crystal & case & functional & remark & core-level Y 3d5/2 binding energy (from the vacuum level of the adsorbate-free surface, calibrated to one measured line) [eV] \\
\hline
OH-terminated bixbyite Y$_2$O$_3$(111) with a bridging OH density of 3.1 nm⁻² & surface Y atom (bonded to 6 O, and to O of the adsorbate; 1.2 Å below the adsorbate-free surface's top heavy atom) beside reacted MoO2Cl2 (split into ClMoO2 (on O and Y) and Cl (on Y)), surface concentration Γ = 0.52 nm⁻² & PBEsol ΔSCF on r2SCAN+rVV10 geometries & its lab check passed, but had no case like this; its calibration, in a metal, may not carry over; other products may be lower; less sure for a transition metal in a compound & 160.21 \\